Calculated properties

Compound  Symmetry  Functional  Shear modulus [GPa]  Young's modulus [GPa]  lab value
orthorhombic YNi₂Al₅  Immm, orthorhombic  DFT (r2SCAN)  68  169  -
K2NiF4-type Ba₂ZrO₄  -  DFT (r2SCAN)  59  152  -
orthorhombic Ni₂GaO₂(BO₃)  Pbam, orthorhombic  r2SCAN+U  87  227  -
tetragonal ordered Mg₀.₂₅Cd₀.₅Zn₀.₂₅Te  I-4, tetragonal  DFT (r2SCAN)  16  43  -
ZrNi2Al5  I4/mmm  DFT (r2SCAN)  95  230  -
tetragonal Zr₃Pd₄Bi₄  I-42m, tetragonal  DFT (r2SCAN)  39  103  -
Tl2ZrO3  P21/m  DFT (r2SCAN)  9  23  -
tetragonal ScV₂Ga₄  I4/mmm, tetragonal  DFT (r2SCAN)  84  200  -
tetragonal ordered Ta₀.₅Nb₀.₅O₂  I4₁, tetragonal  DFT (r2SCAN)  92  244  -
orthorhombic La₂ZrO₅  Pnma, orthorhombic  DFT (r2SCAN)  53  139  -
Sc3Te4  R3m  r2SCAN+rVV10  18  46  -
rhombohedral Sr₃(AsO₄)₂  R-3m, rhombohedral  r2SCAN+rVV10  48  124  -
6R-CaSi₂  R-3m, rhombohedral  DFT (r2SCAN)  44  108  -
monoclinic Zr₆C₅  C2/m, monoclinic  DFT (r2SCAN)  147  352  -
tetragonal ZrZn₂Sn  P4/mmm, tetragonal  DFT (r2SCAN)  63  157  -
monoclinic YSc₃O₆  P2₁/m, monoclinic  DFT (r2SCAN)  91  235  -
δ′-LiAl₃  Pm-3m, cubic  DFT (r2SCAN)  50  120  -
BiGeTe3  R-3  r2SCAN+D4  13  32  -
tetragonal Li₂ScZn₄  I4/mmm, tetragonal  DFT (r2SCAN)  31  80  -
β-Sn  -  DFT (r2SCAN)  25  66  shear modulus = 18.4 GPa (cast), Young's modulus = 49.9 GPa (cast)
rhombohedral Mg₃MoO₆  R-3, rhombohedral  DFT (r2SCAN)  72  185  -
cubic Sc₃PbN  Pm-3m, cubic  DFT (r2SCAN)  76  187  -
orthorhombic HfTi₂N₂  Immm, orthorhombic  DFT (r2SCAN)  141  347  -
hexagonal SrGaGe  P6₃/mmc, hexagonal  DFT (r2SCAN)  40  95  -
monoclinic Zr₂TaC₂  C2/c, monoclinic  DFT (r2SCAN)  130  318  -
tetragonal Hf₅BN₄  I4/m, tetragonal  DFT (r2SCAN)  181  440  -
β-GaO(OH)  Pmn21  DFT (r2SCAN)  101  249  -
orthorhombic YCu₂Al₅  Immm, orthorhombic  DFT (r2SCAN)  67  164  -
tetragonal ZnBe₃Te₄  I-42m, tetragonal  DFT (r2SCAN)  37  91  -
triclinic Cs₂GeO₂Se  P-1, triclinic  r2SCAN+rVV10  9  23  -
orthorhombic NiVTe₂  Pmna, orthorhombic  DFT (r2SCAN)  13  33  -
orthorhombic MgCrO₄  Cmcm, orthorhombic  r2SCAN+rVV10  50  122  -